Task: estimate the r2SCAN meta-GGA result for Sr2Pd4Tl3 [Cmce].
Answer: density 9.84 g/cm³, energy above competing phases 26 meV/atom, cohesive energy 3.40 eV/atom and states at Fermi level 0.50 per eV per atom

Task: estimate the r²SCAN+rVV10 result for BaSb2O(BO3)2 [P63/m].
Answer: net magnetic moment 0.00 μB/atom

Task: estimate the r2SCAN meta-GGA result for ZrTiW4 [F-43m].
Answer: shear modulus 94 GPa and Young's modulus 247 GPa

Task: estimate the r²SCAN+U result for K4Fe(P3O9)2·4H2O [P-1] (temperature: 100).
Answer: share of the heat-carrying phonons' scattering that is by four-phonon collisions at 100 K by the Boltzmann equation in r2SCAN+U 25.8 % and free path beyond which half of the heat is carried at 100 K by the Boltzmann equation in r2SCAN+U 24.9 nm

Task: estimate the r²SCAN with independent particles and HSE06's gap, at long wavelengths result for perovskite YCrO3.
Answer: long-wave birefringence by independent particles 0.035 and long-wave refractive index by independent particles 2.09

Task: estimate the Boltzmann equation in r²SCAN result for LiAg3O4 [P-43n].
Answer: share of the lattice thermal conductivity that is tunnelling between modes at 300 K by the Boltzmann equation in r2SCAN 7.90 % and mean width of the phonons, as a share of their frequency, at 300 K by the Boltzmann equation in r2SCAN 2.82 %

Q: What does r²SCAN, from the optical spectrum give for Fe8Al3 [R-3m] (wavelength: 633, thickness: 10)?
A: The plasma energy of the free electrons is 5.74 eV.

Q: What does r2SCAN meta-GGA give for Ac4P3Se [Cmmm]?
A: The density is 7.15 g/cm³, the energy above competing phases is -1 meV/atom, the cohesive energy is 5.27 eV/atom and the states at Fermi level is 0.24 per eV per atom.